First-principles data

Calculations on the model's 6 Ge atoms bonded to two Ge and two O in the Ge in a stack of GeO2/Ge(001) structure after nitridation with PBEsol on HSE06 geometries (remark: atoms' shifts narrowly missed their lab check; one small model of the interface) yield a mean initial-state Ge 2p binding energy shift relative to the average in the Ge interior of 0.10 eV, a minimum Ge 2p binding energy shift without final-state screening, measured from the average line inside the germanium of -0.03 eV and a highest Ge 2p binding energy shift in the initial-state approximation, referenced to the average inside the germanium of 0.18 eV.